First-principles data

Compound & Case & Theory & Remark & Result \\
\hline
B in place of Ge or Si at the interface of SiO2 on Si0.75Ge0.25(001) & 0.83×10¹⁴ per cm² & r2SCAN & an idealized interface; this method failed its lab check & E$_{seg}$ (relative to bulk Si$_{0.75}$Ge$_{0.25}$) -0.45 eV \\
Pm-3m Sc3InN(100) on Pm-3m KZnF3(100) & - & r²SCAN+rVV10 & this method failed a lab check: work of separation & interface separation energy 2.14 J m⁻² \\
TiC on 4H-SiC(000-1) & - & r²SCAN with HSE06 band edges & this method failed its lab check & Schottky barrier Φ$_n$ 0.32 eV; Schottky barrier Φ$_p$ 2.82 eV \\
ZrTe$_2$(0001) (P$\bar{3}$m1)/InSe(0001) (P6$_3$/mmc) & - & r²SCAN+rVV10 & this method failed a lab check: work of separation & interface separation energy 0.29 J m⁻² \\
Ti$_3$Co on an amorphous SiO$_2$ substrate & - & r²SCAN with HSE06 band edges & a learned potential made the glass; doubtful & Schottky barrier Φ$_p$ 5.57 eV \\
amorphous Zn$_{0.8}$Tm$_{0.2}$O$_{0.94}$N$_{0.1}$ on top of GaN & - & r²SCAN with hybrid band edges & a learned potential made the glass; this method failed a lab check: barrier for electrons; 4f levels left out & conduction band offset E$_c$(Zn$_{0.8}$Tm$_{0.2}$O$_{0.94}$N$_{0.1}$) − E$_c$(GaN) -0.252 eV \\
InSb(110) (F$\bar{4}$3m)/Cu$_2$HgGeS$_4$(110) (I$\bar{4}$2m) & - & r²SCAN+rVV10 & - & interface separation energy 0.61 J m⁻²; minimum atom–atom distance between film and substrate 2.53 Å; interface dipole Δ -0.94 eV \\
Bi(0001) (R$\bar{3}$m)/LaOF(101) (P4/nmm) & - & r²SCAN+rVV10 & - & minimum atom–atom distance between film and substrate 2.61 Å; interface dipole Δ 0.79 eV \\
Ta3Ag on amorphous ZrO2 & - & r²SCAN with HSE06 band edges & a learned potential made the glass; doubtful & Schottky barrier Φ$_p$ 4.004 eV \\
P63/mmc WS2(0001) on F-43m InAs(111)A & - & r²SCAN+rVV10 with HSE06 band edges & - & valence band offset E$_v$(WS$_2$) − E$_v$(InAs) -0.98 eV; conduction band offset E$_c$(WS$_2$) − E$_c$(InAs) 0.23 eV \\
ThRh$_3$(111) (Pm$\bar{3}$m)/Sc$_2$C(0001) (P$\bar{3}$m1) & - & r²SCAN+rVV10 & - & interface separation energy 3.32 J m⁻²; minimum atom–atom distance between film and substrate 2.63 Å; Φ(ThRh$_3$) − Φ(Sc$_2$C) -0.31 eV \\
Ta(110) on a MgAl$_2$O$_4$(001) substrate & - & r²SCAN+rVV10 & - & metal–substrate distance 2.41 Å \\